Calculated properties

At the r2SCAN level, rhombohedral Mg3V2O8 [R-3m, #166] shows a distance to the next valence band of 0.17 eV.
According to r2SCAN, hexagonal Ba3Sr2Al5Sn [P-6m2, #187] has a permittivity at 633 nm (ε1) of 4.2 and a permittivity at 633 nm (ε2) of 20.